DFT results

Compound; Case; Theory; Remark; Result
Ru(0001), with a full layer of H in fcc hollows; reaction Ru(tmm)(CO)3 → Ru(tmm)(CO)2* + CO* (Ru(tmm)(CO)3 = tricarbonyl(trimethylenemethane)ruthenium), 1.01 nm² cell; r²SCAN+rVV10; -; "dTS(Ru–C) of the bond cleaved in the reaction 2.09 Å; lower limit on the imaginary-mode wavenumber at the TS 134 cm⁻¹; zero-point correction to the TS energy referenced to the separated reactants 0.01 eV"
(0001) facet of hexagonal La2O3 bearing 10.0 hydroxyl (OH) groups per square nanometer; "reaction O-H* + HfCl4 → O-HfCl3* + HCl at a full inhibitor layer of aniline (bound by aniline + OH* → C6H6N* + H2O; 3.3 per nm²), less one molecule per cell,, 1.20 nm² cell, gas at 10 Pa"; transition-state theory on rev-vdW-DF2//r²SCAN+rVV10; "not checked against measurements; from a constrained structure, not a true saddle; the slab has a lower form; the surface has many forms, and lower ones may exist; the true top may be higher; with estimated vibrations"; "log₁₀ of the net reaction rate per surface site (s⁻¹) at 150 °C, side reactions ignored 4.2; log₁₀ of the net reaction rate per surface site (s⁻¹) at 250 °C, side reactions ignored 4.1; log₁₀ of the net reaction rate per surface site (s⁻¹) at 350 °C, side reactions ignored 4.1"
bare amorphous HfO2 substrate; bis(cyclopentadienyl)ruthenium adsorbed, 1.19 nm² cell, gas at 10 Pa; transition-state theory on rev-vdW-DF2//r²SCAN+rVV10; "this method missed its lab check on desorption; one patch of a glass that a learned potential made"; log₁₀ of the equilibrium fractional surface coverage of the undissociated molecule at 250 °C, reactions excluded -4.3
clean TiN(100); "reaction Mo(CO)6 → Mo(CO)5* + CO* at a full inhibitor layer of ethanol (bound by EtOH → C2H5O* + ½ H2; 6.7 per nm²), less one molecule per cell,, 1.78 nm² cell"; rev-vdW-DF2//r²SCAN+rVV10; not checked against measurements; "energy of the transition state with respect to the separated reactants 1.22 eV; activation energy Ea referenced to the adsorbed state 1.66 eV; increase in TS energy caused by the inhibitor, relative to the uninhibited surface, each at its best site 1.79 eV"
clean (111) surface of copper; "reaction [C6H6N]* + Ru(acac)2(CO)2 → acac* + [C6H6N]Ru(acac)(CO)2 (Ru(acac)2(CO)2 = bis(acetylacetonato)dicarbonylruthenium) at a full inhibitor layer of aniline (bound by aniline → C6H6N* + ½ H2; 5.4 per nm²), less one molecule per cell,, 1.48 nm² cell, gas at 10 Pa"; transition-state theory on r²SCAN+rVV10; "not checked against measurements; a surface atom is drawn up, over an unknown barrier; an inhibitor lifts off the surface, over an unknown barrier; from a constrained structure, not a true saddle; the final products' energy is unknown; with estimated vibrations"; "log₁₀ of the net reaction rate per surface site (s⁻¹) at 150 °C, side reactions ignored -33.5; log₁₀ of the net reaction rate per surface site (s⁻¹) at 250 °C, side reactions ignored -27.5; log₁₀ of the net reaction rate per surface site (s⁻¹) at 350 °C, side reactions ignored -23.4"
bare Co(0001); "reaction Ru(tmm)(CO)3 → Ru(tmm)(CO)2* + CO* (Ru(tmm)(CO)3 = tricarbonyl(trimethylenemethane)ruthenium) at a full inhibitor layer of butanal (bound by butanal → C4H7O* + ½ H2; 6.1 per nm²), 1.47 nm² cell, gas at 10 Pa"; transition-state theory on rev-vdW-DF2//r²SCAN+rVV10; "not checked against measurements; from a constrained structure, not a true saddle; the inhibitors move aside, over an unknown barrier; with estimated vibrations"; log10(k/s⁻¹) from the adsorbed state at 250 °C -45.1
non-crystalline Si3N4 with 4.3 surface NH2 and 4.3 surface NH per square nanometer; "reaction N-H* + HfCl4 → N-HfCl3* + HCl at a full inhibitor layer of (3-aminopropyl)triethoxysilane (bound by APTES → SiC9H22NO3* + H*; 1.7 per nm²), 1.16 nm² cell, gas at 10 Pa"; transition-state theory on optB88-vdW//r²SCAN+rVV10; "not checked against measurements; its edge-sharing tetrahedra may be unusually reactive; one patch of a glass that a learned potential made; other bonds change too; the reference layer relaxed to a lower form; the slab has a lower form; with estimated vibrations"; "log₁₀ of the net reaction rate per surface site (s⁻¹) at 150 °C, side reactions ignored -4.2; log₁₀ of the net reaction rate per surface site (s⁻¹) at 250 °C, side reactions ignored -0.6; log₁₀ of the net reaction rate per surface site (s⁻¹) at 350 °C, side reactions ignored 1.8"
α-cristobalite SiO2(101) with 4.9 OCH3 per nm²; reaction OMe* + RuO4 → RuO4(OMe)* (bound by one of its O in the place of that OMe), 1.63 nm² cell; rev-vdW-DF2//r²SCAN+rVV10; r2SCAN+rVV10 missed its lab check on barriers; "activation energy Ea referenced to the adsorbed state 1.24 eV; energy of the transition state with respect to the separated reactants 0.89 eV"
clean (110) surface of tungsten; "reaction Mo(C6H6)2 → C12H11Mo* + H* (by C-H scission) at a full inhibitor layer of acetylacetone (enol) (bound by Hacac → C5H7O2* + ½ H2; 2.7 per nm²), 1.48 nm² cell, gas at 10 Pa"; transition-state theory on r²SCAN+rVV10; "not checked against measurements; an unconfirmed saddle; the top may be a constrained point on the way into the layer; with estimated vibrations"; "log10 of the prefactor of the reaction from the adsorbed state in s⁻¹ at 250 °C 11.9; log10(k/s⁻¹) from the adsorbed state at 250 °C -15.3"
clean NiAl(110); "reaction [C4H9S]* + Hf(NMe2)4 → NMe2* + [C4H9S]Hf(NMe2)3 (Hf(NMe2)4 = tetrakis(dimethylamido)hafnium) at a full inhibitor layer of butanethiol (bound by BuSH → C4H9S* + ½ H2; 6.5 per nm²), 0.92 nm² cell"; rev-vdW-DF2//r²SCAN+rVV10; "not checked against measurements; a higher saddle may lie on the way; a surface atom is drawn up, over an unknown barrier; an inhibitor lifts off the surface, over an unknown barrier; from a constrained structure, not a true saddle; includes a rearrangement of the surface; the products lie above the transition state; the top may be a constrained point on the way into the layer"; energy of the transition state with respect to the separated reactants 1.48 eV
a-MoO3 surface (4.1 OH nm⁻²) representing the native oxide of molybdenum; "reaction O-H* + Ru(EtCp)2 → O-Ru(EtCp)* + EtCpH (Ru(EtCp)2 = bis(ethylcyclopentadienyl)ruthenium) at a full inhibitor layer of acetic acid (bound by AcOH + OH* → C2H3O2* + H2O; 4.1 per nm²), less one molecule per cell,, 1.46 nm² cell, gas at 10 Pa"; transition-state theory on r²SCAN+rVV10; "not checked against measurements; one patch of a glass that a learned potential made; the reference layer relaxed to a lower form; with estimated vibrations"; "Ea,des of the gaseous product at 250 °C (Arrhenius) 1.43 eV; lg(A/s⁻¹), desorption of the gaseous product, T = 250 °C 18.7; log10 of the desorption rate constant of the gaseous product in s⁻¹ at 250 °C 4.9"
disordered RuO2 layer on Ru(0001), with 3.8 OH per nm² (a model of ruthenium's native oxide); reaction AlMe2(OiPr) → AlMe(OiPr)* + Me* (AlMe2(OiPr) = isopropoxodimethylaluminium), 1.57 nm² cell; r²SCAN+rVV10; "a structure isn't fully relaxed; one patch of a glass that a learned potential made; the reference surface relaxed to a lower form"; "dTS(Al–C) of the bond cleaved in the reaction 2.96 Å; lower limit on the imaginary-mode wavenumber at the TS 91 cm⁻¹; zero-point correction to the TS energy referenced to the separated reactants 0.10 eV"
hydroxylated monoclinic ZrO2(-111), with 4.5 bridging OH per nm², carrying the product of O-H* + Ru(EtCp)(dmpd) → O-Ru(EtCp)* + Hdmpd; reaction Ru(EtCp)* + H2 → RuH(EtCp)* + H* (with that H on an atom that held the fragment), 1.33 nm² cell, gas at 10 Pa; transition-state theory on optB88-vdW//r²SCAN+rVV10; "not checked against measurements; a barrierless path may exist; includes a rearrangement of the surface; the adsorbed and transition states count from slightly different forms of the surface; the product can fall back, so it assumes a further step that takes 1 s; the reference surface relaxed to a lower form; the surface rearranged as it relaxed; with estimated vibrations"; "log₁₀ of the net reaction rate per surface site (s⁻¹) at 150 °C, side reactions ignored -5.1; log₁₀ of the net reaction rate per surface site (s⁻¹) at 250 °C, side reactions ignored -6.1; log₁₀ of the net reaction rate per surface site (s⁻¹) at 350 °C, side reactions ignored -6.8; log₁₀ of the net reaction rate per surface site (s⁻¹) at 450 °C, side reactions ignored -7.3"
clean (111) surface of iridium; "reaction [C5H14NSi]* + Hf(NMe2)4 → NMe2* + [C5H14NSi]Hf(NMe2)3* (Hf(NMe2)4 = tetrakis(dimethylamido)hafnium) at a full inhibitor layer of (dimethylamino)trimethylsilane (bound by SiMe3(NMe2) → SiC5H14N* + ½ H2; 1.9 per nm²), 1.59 nm² cell, gas at 10 Pa"; transition-state theory on rev-vdW-DF2//r²SCAN+rVV10; "not checked against measurements; the product can fall back, so it assumes a further step that takes 1 s; with estimated vibrations"; "log₁₀ of the net reaction rate per surface site (s⁻¹) at 150 °C, side reactions ignored -30.6; log₁₀ of the net reaction rate per surface site (s⁻¹) at 250 °C, side reactions ignored -28.7; log₁₀ of the net reaction rate per surface site (s⁻¹) at 350 °C, side reactions ignored -27.4"
clean (111) surface of platinum; "reaction MoCl5 → MoCl4* + Cl* at a full inhibitor layer of butylphosphonic acid (bound by BuPO3H2 → PC4H10O3* + ½ H2; 4.8 per nm²), less one molecule per cell,, 1.67 nm² cell, gas at 10 Pa"; transition-state theory on r²SCAN+rVV10; "not checked against measurements; the product can fall back, so it assumes a further step that takes 1 s; the reference layer relaxed to a lower form; with estimated vibrations"; "log₁₀ of the net reaction rate per surface site (s⁻¹) at 250 °C, side reactions ignored 1.8; log₁₀ of the net reaction rate per surface site (s⁻¹) at 400 °C, side reactions ignored 1.5; log₁₀ of the net reaction rate per surface site (s⁻¹) at 550 °C, side reactions ignored -0.4"
non-crystalline Al2O3 with 7.2 surface OH groups per square nanometer; reaction O-H* + GaCl3 → O-GaCl2* + HCl, 1.11 nm² cell, gas at 10 Pa; transition-state theory on ωB97M-V//r²SCAN+rVV10; "r2SCAN+rVV10 missed its lab check on sticking probabilities; includes a surface proton's move; one patch of a glass that a learned potential made; other bonds change too; the saddle covers only part of the step; the slab has a lower form"; log10(k/s⁻¹) from the adsorbed state at 250 °C -0.5
Si(100) (2×1) reconstructed surface with every dimer atom capped by one Cl; (1-ethyl-1,4-cyclohexadiene)(ethylbenzene)ruthenium adsorbed, 1.18 nm² cell; transition-state theory on optB88-vdW//r²SCAN+rVV10; "not checked against measurements; an electron probably moves on adsorption; crowded by its periodic images"; "Arrhenius activation energy of molecular desorption at 250 °C 0.86 eV; log10[k_des,mol (s⁻¹)] at 150 °C 7.8; log10[k_des,mol (s⁻¹)] at 250 °C 9.8; log10[k_des,mol (s⁻¹)] at 350 °C 11.1; log10[k_des,mol (s⁻¹)] at 450 °C 12.0"
Mo(110) with a (2×1) array of threefold-coordinated O adatoms at a coverage of 0.5 ML; "reaction Ru(EtCp)2 → C14H17Ru* + H* (by C-H scission, with the H going to the surface's O; Ru(EtCp)2 = bis(ethylcyclopentadienyl)ruthenium), 1.12 nm² cell"; RPBE//r²SCAN+rVV10; not checked against measurements; ΔE_rxn (separated reactants → adsorbed products) 1.23 eV
clean TiC(100); "reaction Hf(NMe2)4 → C8H23HfN4* + H* (by C-H scission; Hf(NMe2)4 = tetrakis(dimethylamido)hafnium), 1.21 nm² cell"; RPBE//r²SCAN+rVV10; r2SCAN+rVV10 missed its lab check on barriers; "activation energy Ea referenced to the adsorbed state 1.05 eV; energy of the transition state with respect to the separated reactants 1.81 eV"